| crystal | space group | method | C$_{33}$ [GPa] | C$_{44}$ [GPa] | Drude plasma energy ħω_p averaged over directions [eV] | Drude plasma frequency for light polarized in the basal plane [eV] | intraband plasma frequency ω$_p$ (E ∥ c) [eV] | ρ$_{0λ}$ averaged over transport directions [10⁻¹⁶ Ω m²] |
|---|---|---|---|---|---|---|---|---|
| Hf2TiC2N | P-3m1 | r2SCAN meta-GGA | 523.4 | 200.6 | 5.132 | 5.716 | 3.696 | 15.58 |